formula & space group & case & functional & remark & result \\
\hline
NiSi & - & thin film exposing the (001) face, about 11 Å thick, with Ge for the outermost Si & LDA & - & density of states N(E) averaged over approximately E$_F$ ± 0.2 eV 0.407 states/eV per atom \\
ordered Hf$_{0.5}$Ti$_{0.5}$MoSi$_2$ & C2/m & (100) slab, 6.3 Å film & r2SCAN & - & density of states N(E) averaged over approximately E$_F$ ± 0.2 eV 0.599 states/eV per atom \\
CsCl-type AlCo & - & (110) slab, 16.2 Å film & PBEsol & - & density of states N(E) averaged over approximately E$_F$ ± 0.2 eV 0.489 states/eV per atom \\
CsCl-type AlRu & - & (110) slab, 10.6 Å film & RPBE & - & density of states N(E) averaged over approximately E$_F$ ± 0.2 eV 0.991 states/eV per atom \\
pyrite-type PdSb$_2$ & - & (001) slab, 12.9 Å film & PBEsol & - & density of states N(E) averaged over approximately E$_F$ ± 0.2 eV 0.312 states/eV per atom \\
Ir$_2$TaZrSi$_2$ & Pmn2$_1$ & (100) slab, 5.8 Å film & r2SCAN & - & density of states N(E) averaged over approximately E$_F$ ± 0.2 eV 0.780 states/eV per atom \\
RhRu$_3$ & Cmcm & - & PBE & - & density of states N(E) averaged over approximately E$_F$ ± 0.2 eV 1.058 states/eV per atom \\
monoclinic W2NbSiGe5 & Cm & (010) slab, 9.3 Å thin film & LDA & - & density of states N(E) averaged over approximately E$_F$ ± 0.2 eV 0.706 states/eV per atom \\
V$_2$ZrN$_3$ & P$\bar{3}$m1 & (10$\bar{1}$0) slab, 5.2 Å film & PBEsol & - & density of states N(E) averaged over approximately E$_F$ ± 0.2 eV 0.498 states/eV per atom \\
PtPdGeSi & Pmc21 & (010) surface, 12.2 Å film & PBEsol & - & density of states N(E) averaged over approximately E$_F$ ± 0.2 eV 0.384 states/eV per atom \\
RuO$_2$ & P4$_2$/mnm & - & PBEsol & - & density of states N(E) averaged over approximately E$_F$ ± 0.2 eV 0.580 states/eV per atom \\
ordered Si$_{0.5}$Ge$_{0.5}$ & Iba2 & - & rSCAN & doubtful & density of states N(E) averaged over approximately E$_F$ ± 0.2 eV 0.090 states/eV per atom \\
VNbSe4 & P21/c & (001) surface, 11.5 Å film & r2SCAN & - & density of states N(E) averaged over approximately E$_F$ ± 0.2 eV 0.418 states/eV per atom; near-E$_F$ spin polarization 26.31 %; largest local magnetic moment (spin contribution) 1.532 μB \\
AgAu$_2$Pt$_3$ & Amm2 & (010) slab, 6.9 Å film & PBEsol & - & density of states N(E) averaged over approximately E$_F$ ± 0.2 eV 0.701 states/eV per atom \\
Ni$_4$PtFe$_5$ & Pmmm & (110) slab, 4.2 Å film & r2SCAN & - & density of states N(E) averaged over approximately E$_F$ ± 0.2 eV 0.920 states/eV per atom; near-E$_F$ spin polarization -68.08 %; largest local magnetic moment (spin contribution) 3.148 μB \\
AgAl$_3$ & Pm$\bar{3}$m & (111) slab, 14.1 Å film & RPBE & doubtful & density of states N(E) averaged over approximately E$_F$ ± 0.2 eV 0.430 states/eV per atom \\
VTa$_2$C$_3$ & Immm & (001) slab, 9.1 Å film & LDA & - & density of states N(E) averaged over approximately E$_F$ ± 0.2 eV 0.567 states/eV per atom \\
CuGaTe2 & R-3m & (11-20) surface, 8.1 Å film & PBEsol & - & density of states N(E) averaged over approximately E$_F$ ± 0.2 eV 0.419 states/eV per atom \\
TiTa$_2$C$_3$ & Immm & (001) slab, 18.7 Å film & PBEsol & - & density of states N(E) averaged over approximately E$_F$ ± 0.2 eV 0.332 states/eV per atom \\
LuMg$_3$ & Pm$\bar{3}$m & (111) slab, 7.8 Å film & PBE & - & density of states N(E) averaged over approximately E$_F$ ± 0.2 eV 0.838 states/eV per atom \\
Hg$_2$Mg & I4/mmm & (100) slab, 7.8 Å film & PBE & doubtful & density of states N(E) averaged over approximately E$_F$ ± 0.2 eV 0.322 states/eV per atom \\
ordered Zr$_{0.5}$Ti$_{0.5}$Ge & R$\bar{3}$m & (11$\bar{2}$0) slab, 3.8 Å film & revPBE & - & density of states N(E) averaged over approximately E$_F$ ± 0.2 eV 0.898 states/eV per atom \\
PtCuSn2 & Pnnm & (010) surface, 3.5 Å film & PBE & - & density of states N(E) averaged over approximately E$_F$ ± 0.2 eV 0.395 states/eV per atom \\
Ni$_2$CoSi$_6$ & Immm & - & LDA & - & density of states N(E) averaged over approximately E$_F$ ± 0.2 eV 0.137 states/eV per atom \\